Cs$_2$SnI$_6$ (Fm$\bar{3}$m); PET-OMat-S (machine-learned potential); K$_0$: 6 GPa
ordered Zn$_{0.25}$Cd$_{0.75}$S$_{0.25}$Se$_{0.25}$Te$_{0.5}$ (Pmm2); DFT-PBE; K$_0$: 44 GPa
MnBi$_2$Se$_2$Te$_2$ (R$\bar{3}$m); PET-OMat-S+D3(BJ) (machine-learned potential); K$_0$: 36 GPa
ordered In$_{0.8}$Al$_{0.2}$P$_{0.6}$As$_{0.4}$ (R3m); PET-OMat-S (machine-learned potential); K$_0$: 57 GPa